DFT results

Task: estimate the HSE06 result for Zn2Cu4Si2Te7Se (P1).
Answer: formation energy from the elements -0.33 eV per atom

Q: What does PBEsol give for CuKS (Pnma)?
A: The formation energy from the elements is -0.73 eV per atom.

Q: What does PET-MAD-S 1.6 (machine-learned potential) give for Sn2Sc8SeS5 (Immm)?
A: The formation energy from the elements is -1.66 eV per atom.

Task: estimate the LDA result for Mo3CsTe3 (P6_3/m) (remark: doubtful: it includes the strain energy of another functional's geometry).
Answer: formation energy from the elements -0.47 eV per atom

Q: What does WC give for Y6AsSe5 (C2/m) (remark: doubtful: it includes the strain energy of another functional's geometry)?
A: The formation energy from the elements is -1.91 eV per atom.

Task: estimate the r2SCAN result for Pt3Ir (Pm-3m).
Answer: formation energy from the elements 0.09 eV per atom

Q: What does HSE06 give for GaZn2AgS2Se2 (Cm)?
A: The formation energy from the elements is -0.70 eV per atom.

Q: What does LDA give for a free-standing 2D crystal of ZrHfSe3Te (C2/m) (number of layers: 1) (remark: doubtful: it includes the strain energy of another functional's geometry)?
A: The formation energy from the elements is -1.17 eV per atom.

Task: estimate the WC result for Al5Ga2N7 (R3m) (remark: doubtful: it includes the strain energy of another functional's geometry).
Answer: formation energy from the elements -1.38 eV per atom

Task: estimate the r2SCAN result for Cu3Sc3SiGe2 (P-62m).
Answer: formation energy from the elements -0.72 eV per atom

Q: What does LDA give for a free-standing 2D crystal of tetragonal BiOCl (P4/nmm) (number of layers: 1) (remark: doubtful: it includes the strain energy of another functional's geometry)?
A: The formation energy from the elements is -1.48 eV per atom.

Task: estimate the MACE-MPA-0 (machine-learned potential) result for Rh6Co2Ru (Immm).
Answer: formation energy from the elements 0.07 eV per atom

Q: What does MACE-MPA-0 (machine-learned potential) give for Ga2Al2PSb3 (Amm2)?
A: The formation energy from the elements is -0.21 eV per atom.

Q: What does PBEsol give for TiSnS2Te2 (Imm2)?
A: The formation energy from the elements is -0.61 eV per atom.

Q: What does PBEsol give for RhFeSrAs2 (I-4m2)?
A: The formation energy from the elements is -0.69 eV per atom.

Task: estimate the r2SCAN+D4 result for LiHTe (Pmc2_1) (remark: doubtful: it includes the strain energy of another functional's geometry).
Answer: formation energy from the elements -0.50 eV per atom

Task: estimate the r2SCAN result for Zr2WGe2 (P4/mbm).
Answer: formation energy from the elements -0.65 eV per atom

Task: estimate the TM result for a free-standing 2D crystal of CuClI (C2/m) (number of layers: 1) (remark: doubtful: it includes the strain energy of another functional's geometry).
Answer: formation energy from the elements -0.39 eV per atom

Task: estimate the PBEsol+D3(BJ) result for SnRbCl3 (P2_1/m) (remark: doubtful: it includes the strain energy of another functional's geometry).
Answer: formation energy from the elements -1.53 eV per atom

Q: What does r2SCAN give for HfCu2S2Se (C2/m)?
A: The formation energy from the elements is -0.98 eV per atom.

Task: estimate the r2SCAN result for Ga2BaSi2 (Cmcm).
Answer: formation energy from the elements -0.38 eV per atom

Q: What does PBEsol give for Bi5As3Se12 (Pm) (remark: doubtful: it relaxed to a cell whose proportions differ from the given one's by over 8%)?
A: The formation energy from the elements is -0.24 eV per atom.

Q: What does HSE06 give for Ta2RuAl3 (P63/mmc) (remark: doubtful: it includes the strain energy of another functional's geometry)?
A: The formation energy from the elements is -0.54 eV per atom.

Task: estimate the PET-OMat-S (machine-learned potential) result for Ni3Ti2 (Cmcm).
Answer: formation energy from the elements -0.43 eV per atom